Computed values

Compound & Space group & System & Functional & Remark & Result \\
\hline
Au1 Rh2 Zr2 & P4/mbm & - & DFT (r2SCAN) & - & density of states within about 0.4 eV of the Fermi level 0.643 states/eV per atom \\
Cd1 Rh1 Y1 Zn3 & R3m & - & SOGGA & doubtful: the gap is so narrow that the bands may be inverted & mean electron mass 0.71 electron masses \\
In3 La3 Pt2 Rh1 & P31m & lead-for-indium substitution, 1 out of 9 & DFT (PBEsol) & - & substitution energy 0.14 eV \\
Au1 Cu1 Zr1 & I4mm & - & DFT (r2SCAN) & - & lattice constant a 3.437 Å; lattice constant c 8.675 Å; density 11.40 g/cm³; mean distance to the nearest neighbour 2.775 Å; shortest distance between two atoms 2.767 Å \\
Bi2 O12 S3 & C2/c & phosphorus-for-oxygen substitution (site 3 of 6), 1 out of 24 & hybrid DFT (HSE06) & - & lattice constant a 17.57 Å; lattice constant b 6.952 Å; lattice constant c 8.697 Å; mean distance from the doped site to its nearest neighbour 2.111 Å; change in volume per atom 1.397 % \\
Br6 Ca2 Mn1 & - & tellurium-for-bromine substitution (next to 2 Ca and 1 Mn) in a sheet, 1 out of 18 & DFT (PBEsol) & - & net spin moment of the cell 14 μB; largest spin moment on one atom 4.481 μB \\
Pt2 S1 Se5 Ta1 & P3m1 & neutral tantalum interstitial, cell size N$_{atoms}$ = 36 & rVV10 & - & density of states within about 0.4 eV of the Fermi level 0.437 states/eV per atom \\
In1 N1 Ti3 & C2/m & lead-for-indium substitution, 1 out of 6 & OFR2 & - & density of states within about 0.4 eV of the Fermi level 0.668 states/eV per atom \\
Ge1 Nd1 Sc1 & I4/mmm & - & hybrid DFT (HSE06) & - & net moment 1.33 μB per atom \\
Pd7Ni5 & - & (100) film, about 11 Å thick, with Co for the outermost Ni & DFT (PBEsol) & - & work function 5.04 eV \\
Ag1 Sr1 Te3 V1 & P2$_{1}$/m & (100) surface plane, film thickness 7.6 Å & HISS & - & electron affinity 4.02 eV \\
Al8 Ca3 Cu2 Pt2 Sr1 & Cm & - & BEEF-vdW & - & density of states within about 0.4 eV of the Fermi level 0.407 states/eV per atom \\
Cd5 Mg2 S5 Se2 & Cm & neutral vacant magnesium site (next to 3 S and 1 Se), cell size N$_{atoms}$ = 28 & DFT (r2SCAN) & doubtful: the moment doesn't fit the electron count, so bands are partly filled on this k-mesh & net spin moment of the cell 1.392 μB; largest spin moment on one atom 0.304 μB \\
Cu1 Sc1 Y1 & I4mm & (110) surface plane, film thickness 7.0 Å & DFT (PBEsol) & - & density of states within about 0.2 eV of the Fermi level 1.405 states/eV per atom \\
Sn1 Ti3 & Pm$\bar{3}$m & calcium-for-tin substitution, 1 out of 8 & hybrid DFT (HSE06) & - & substitution energy 4.10 eV \\
HfTa3C4 & Cmmm & neutral Ta vacancy (site 2 of 2), 32-atom cell, from the pure elements & MACE-MPA-0 (machine-learned potential) & - & defect formation energy 5.09 eV \\